## amorphous Si3N4 surface with 4.3 NH2 nm⁻² and 4.3 NH nm⁻², reaction Ru(tmm)(CO)3 → Ru(tmm)(CO)2* + CO (Ru(tmm)(CO)3 = tricarbonyl(trimethylenemethane)ruthenium) at a full inhibitor layer of pivalic acid (bound by tBuCOOH + NH2* → C5H9O2* + NH3; 3.4 per nm²), less one molecule per cell,, cell footprint 1.16 nm²
r2SCAN+rVV10 results
remark: an unconfirmed saddle; one patch of a glass that a learned potential made; the slab has a lower form
QTAIM charge of the reacting N atom at the transition state: -1.56 e
QTAIM charge of the reacting Ru atom at the transition state: 0.86 e
QTAIM charge of the reacting C atom at the transition state: 1.12 e